When MgCd2PAs (space group P3m1) (+3.6% uniaxial strain along [11-20]) is calculated with PBE+D3(BJ) (remark: without LO-TO splitting), the highest phonon wavenumber at q = 0 (without LO–TO splitting) is 245 cm⁻¹. When cubic sodium tantalate (+3% axial strain along [001] at fixed cross-section) is calculated with SevenNet-0+D3(BJ) (machine-learned potential) (remark: without LO-TO splitting), the highest phonon wavenumber at q = 0 (without LO–TO splitting) is 554 cm⁻¹. We ran DFT-r2SCAN on cubic Ba<sub>2</sub>ZrTiO<sub>6</sub> (space group Fm-3m) ((001)-plane biaxial strain: +2%, cell clamped out of plane) (remark: without LO-TO splitting) and found that its highest phonon wavenumber at q = 0 (without LO–TO splitting) is 736 cm⁻¹. We ran Stillinger-Weber (force field) on CdHgSSe (space group P3m1) (+1.6% uniaxial strain along [0001], other dimensions held) (remark: without LO-TO splitting) and found that its highest phonon wavenumber at q = 0 (without LO–TO splitting) is 339 cm⁻¹. We ran MACE-MPA-0 (machine-learned potential) on tetragonal Sr<sub>2</sub>ZrRuO<sub>6</sub> (space group I4/m) (remark: without LO-TO splitting) and found that its highest phonon wavenumber at q = 0 (without LO–TO splitting) is 720 cm⁻¹. We ran DFT-PBEsol on orthorhombic TaNbSb<sub>2</sub> (space group Imm2) (remark: without LO-TO splitting) and found that its highest phonon wavenumber at q = 0 (without LO–TO splitting) is 238 cm⁻¹. When rhombohedral Al<sub>2</sub>PAs (space group R3m) is calculated with PET-MAD-S 1.6 (machine-learned potential) (remark: without LO-TO splitting), the highest phonon wavenumber at q = 0 (without LO–TO splitting) is 413 cm⁻¹. When InAlAsP (space group Pmn21) (on the lattice of InGaAsP) is calculated with PET-OMat-S (machine-learned potential) (remark: without LO-TO splitting), the highest phonon wavenumber at q = 0 (without LO–TO splitting) is 401 cm⁻¹.